breakdown of CH2C(C)C(C)CHCHCC already adsorbed on ruthenium (0001) into CH2C(C)C(C)CHCHC* and adsorbed C was studied in optB88-vdW//rev-vdW-DF2 (remark: not checked against measurements), where its reaction energy (each species adsorbed separately) equals -0.61 eV. The reaction MoO2Cl2 → MoOCl2* + O* at a full inhibitor layer of 3-hexyne (bound by hexyne → C6H9* + ½ H2; 3.3 per nm²) on bare Mo(110) surface (1.54 nm² cell) was studied in r²SCAN+rVV10 (remark: not checked against measurements; other bonds change too), where its reaction energy (from the separated reactants to the adsorbed products) equals -2.87 eV.